association complex formed by RuHF4 and AlH3 in the gas phase before they exchange ligands to yield RuH2F3 and AlH2F, total spin 3/2 by ωB97X-D3(BJ) (ωB97X-V for some structures) => molar entropy at 298 K and 1 bar referenced to the isolated reactants -128.8 J/(mol K)
post-reaction complex of the ligand exchange GaF3 + In(CH3)3 → Ga(CH3)F2 + In(CH3)2F in the gas phase, singlet spin state by ωB97X-D3(BJ) => molar entropy at 298 K and 1 bar referenced to the isolated reactants -169.8 J/(mol K), fluorine–indium interatomic distance for the additional bond joining the reactants 2.21 Å, Mayer bond order of the additional F–In bond between the two reactants 0.29, total Hirshfeld charge of the reactant 1 fragment -0.30 e
intermediate of the gas-phase reaction Ru(C2H5)Cp(CO)2 + Si(O)(OSiH3)2 → Ru(OSi(OSiH3)2(CH2CH3))Cp(CO)2, singlet, in which the incoming O or N is bound to a CO's carbon; second reactant: a molecular model of a silanone, which is an Si=O; surface modeled: silica by ωB97X-D3(BJ) => molar entropy at 298 K and 1 bar referenced to the isolated reactants -209.2 J/(mol K), carbon–oxygen interatomic distance for the additional bond joining the reactants 1.40 Å, Mayer bond order of the additional C–O bond between the two reactants 0.83, total Hirshfeld charge of the reactant 1 fragment 0.07 e
entrance-channel complex of the gas-phase SiBr3OH + H2O → SiBr2(OH)2 + HBr protolysis, singlet spin state by ωB97X-D3(BJ) => molar entropy at 298 K and 1 bar referenced to the isolated reactants -129.2 J/(mol K), total Hirshfeld charge of the reactant 1 fragment -0.10 e
ligand-exchange intermediate for WOCl4(g) + In(CH3)3(g) → WO(CH3)Cl3(g) + In(CH3)2Cl(g), singlet state, after bond formation but before bond cleavage by ωB97X-D3(BJ) => molar entropy at 298 K and 1 bar referenced to the isolated reactants -188.6 J/(mol K), total Hirshfeld charge of the reactant 1 fragment 0.01 e
entrance-channel complex of the gas-phase Ta(CH3)3Cl2 + CH3OH → Ta(CH3O)(CH3)2Cl2 + CH4 protolysis, singlet spin state by ωB97X-D3(BJ) => molar entropy at 298 K and 1 bar referenced to the isolated reactants -158.6 J/(mol K), total Hirshfeld charge of the reactant 1 fragment -0.18 e
entrance-channel complex of the gas-phase InCl3 + H2O2 → In(OOH)Cl2 + HCl protolysis, singlet spin state by ωB97X-D3(BJ) => molar entropy at 298 K and 1 bar referenced to the isolated reactants -143.4 J/(mol K), total Hirshfeld charge of the reactant 1 fragment -0.14 e
intermediate of the gas-phase ligand exchange Sc(MeCp)3 + Al(CH3)3 → Sc(MeCp)2(CH3) + Al(MeCp)(CH3)2, singlet state, after bond formation but before bond cleavage by ωB97X-D3(BJ) => molar entropy at 298 K and 1 bar referenced to the isolated reactants -207.0 J/(mol K), scandium–hydrogen interatomic distance for the additional bond joining the reactants 2.20 Å, Mayer bond order of the additional Sc–H bond between the two reactants 0.12, total Hirshfeld charge of the reactant 1 fragment 0.17 e